Simulation summary

| formula | space group | case | functional | electronic DOS in a window of about ±0.2 eV centered on the Fermi energy [states/eV per atom] |
|---|---|---|---|---|
| BeSn2ZnTe4 | C2/m | biaxial ε∥ = -2%, (001) plane | MS0 | 0.285 |